Computed values

## amorphous Ga-Zn oxide (Ga:Zn = 2:1), O atom (bonded to 2 Ga and 1 Zn; to 3 Ga without the defect; 2.54 Å from the defect) at interstitial H (charge +1; as a hydroxyl; nearest metals Ga at 2.4 Å, Zn at 2.5 Å, Zn at 2.6 Å, Ga at 2.7 Å and Ga at 3.0 Å)
HSE06 on r²SCAN geometries results
remark: such values missed their lab check; a learned potential made the glass; includes a lasting rearrangement of the glass
C_Q(¹⁷O): 5.36 MHz